When the (001) facet of monoclinic AuSn4Sb (No. 15) (8.8 Å thick) is calculated with HISS, the near-Fermi-level density of states (DOS, window half-width ≈ 0.2 eV) is 0.400 states/eV per atom.
When YbFe2 (P63/mmc) is calculated with HSE06, the near-Fermi-level density of states (DOS, window half-width ≈ 0.4 eV) is 0.743 states/eV per atom, the DOS spin polarization near EF is -68.77 % and the largest local magnetic moment (spin contribution) is 2.821 Bohr magnetons.
When substitutional Ag on the Cu site (site 3 of 5) in tetragonal Pt7Cu5 (No. 99) (20% Ag doping) is calculated with HSE06, the near-Fermi-level density of states (DOS, window half-width ≈ 0.4 eV) is 0.569 states/eV per atom.
We ran HSE06 on Ba2UMnS6 (Fm-3m) and found that its total magnetic moment per atom is 0.50 μ_B/atom.